Calculated properties

La4Ni3Sb8 (P-4m2, No. 115) / rev-vdW-DF2 / average DOS within approximately ±0.4 eV of the Fermi level 0.580 states/eV per atom
layered hexagonal MgMoN2, (11-20) slab, 5.8 Å film / DFT-HSE06 / ionization potential (IP) 3.53 eV
TaNb6Ru7 (C2/m), (100) surface, 9.2 Å film / DFT-r2SCAN / average nearest-neighbor distance 2.576 angstrom / slab thickness between the outermost nuclei 7.605 angstrom / minimum nearest-neighbour distance 2.411 angstrom
Zn2OS (I-42d, No. 122), Se on the O site, 1 in 10 / RS-DDH / calculated widest DOS gap near the Fermi level EF 2.687 eV / calculated E_LUMO − E_HOMO 2.687 eV [lab value: ZnO0.5S0.5 (alloy): band gap 2.6 eV (films by pulsed laser deposition and ALD)]
Ti2TaW2Mo4 (C2/m, No. 12), (100) slab, 6.4 Å film / GAM / electron work function 4.06 eV
TaTcIrAl (F-43m, No. 216), (110) slab, 10.9 Å film / DFT (LDA) / electron work function 4.89 eV
Fe8Ga (Immm, No. 71) / DFT-PBEsol / lattice constant a 2.806 angstrom / lattice parameter b 8.417 angstrom / cell length c 8.420 angstrom / D_calc 8.626 g/cm3 / average nearest-neighbor distance 2.397 angstrom / mean interatomic distance between gallium and its 8 nearest neighbouring atoms 2.471 angstrom
SrGa2Al6 (P4/mmm, No. 123), Ge on the Al site (site 2 of 3), 1 in 24 / WC / average DOS within approximately ±0.4 eV of the Fermi level 0.435 states/eV per atom
MgHg3Te4 (I-42m, No. 121), Cd on the Hg site (site 1 of 2), 1 in 12 / DFT-r2SCAN / calculated widest DOS gap near the Fermi level EF 0.454 eV / calculated E_LUMO − E_HOMO 0.454 eV
Hf2ZrTiN2 (Amm2) / DFT-PBEsol / average DOS within approximately ±0.4 eV of the Fermi level 0.475 states/eV per atom
FeRhPd (P4/nmm, No. 129), (100) slab, 5.4 Å film / DFT-PBEsol (remark: doubtful: the cells may differ in a second way, such as a distortion that only some of them made, so their differences needn't come from the stated change) / surface energy γ 2.35 J/m2
SnGe3Se3Te (Cm, No. 8) / PET-OMat-S (machine-learned potential) / min. optical phonon freq. at Γ (imag. as negative) 52.92 cm⁻¹
Sc6In2N (Fm-3m, No. 225), (111) slab, 5.1 Å film / DFT-r2SCAN / average nearest-neighbor distance 2.417 angstrom / slab thickness between the outermost nuclei 2.648 angstrom / minimum nearest-neighbour distance 2.204 angstrom
Nb2FePtSn2 (Fdd2, No. 43), P on the Sn site, 1 in 8 / r2SCAN+rVV10 / substitution energy 0.26 eV
germanium(IV) sulfide (GeS2) (I-42d, No. 122), Rh on the Ge site, 1 in 10 / DFT-HSE06 (remark: doubtful: it includes the strain energy of another functional's geometry) / substitution energy 2.04 eV
HfAsO4F (C2/m, No. 12), neutral As self-interstitial, 28-atom cell / DFT-r2SCAN (remark: doubtful) / calculated widest DOS gap near the Fermi level EF 1.492 eV
CaMnCl4 (P2/m) / PBEsol+SOC / net magnetic moment μ 0.83 μ_B/atom
Ga3BNP3 (Amm2, No. 38) / DFT-HSE06 / calculated widest DOS gap near the Fermi level EF 0.529 eV / calculated E_LUMO − E_HOMO 0.529 eV
karrooite (magnesium dititanate) (Cmcm, No. 63), Ir on the Ti site, 1 in 12 / vdW-DF-C09 / net magnetic moment of the simulation cell (spin only) 1 μB / maximum local spin moment 0.582 μB
SnGe3 (Imm2, No. 44), (010) slab, 20.5 Å film, hydrogen-capped / DFT-r2SCAN / film thickness t between the outermost non-hydrogen atom centers 18.03 angstrom / minimum pair distance r_min (H atoms omitted) 2.460 angstrom
In3Ga4P6As (Cm, No. 8), neutral antisite As on the Ga sublattice (site 4 of 4), 28-atom cell / DFT-r2SCAN / average outward movement of the atoms coordinating the defect site 0.130 angstrom / max. displacement of host atoms 0.168 angstrom
CdZn3Se3Te (P3m1, No. 156), (11-20) slab, 6.2 Å film / HISS (remark: doubtful: it includes the strain energy of another functional's geometry) / surface energy γ 0.26 J/m2
Cd4HgS2Se3 (P1), neutral Hg interstitial, 30-atom cell, from the pure elements / DFT (LDA) (remark: doubtful: it includes the strain energy of another functional's geometry) / formation energy E_f 1.40 eV
SrRuPb2O6 (P21/c, No. 14), (001) slab, 8.3 Å film / DFT-r2SCAN (remark: doubtful) / electron work function 4.03 eV